Calculations on a loss peak (mostly the O-H stretch of weakly hydrogen-bonded OH bonded to Si; the lower in wavenumber of 2 such) in the infrared difference spectrum (after less before, reacting groups only, field normal to the surface, 20 cm-1 line width) of the step O-Hf(C5H5)2Cl* + H2O → O-Hf(C5H5)2(OH)* + HCl (earlier: HfCp2Cl2 binds at O-H and loses Cl as HCl) on low-cristobalite SiO2(101) (single-silanol coverage: 4.9 nm⁻²) (lateral cell size 1.6 nm²) with r2SCAN+rVV10 (remark: not checked against measurements; the product may have lower forms) yield an IR intensity loss per cell (equivalent single line of the same peak height) of 100 km/mol.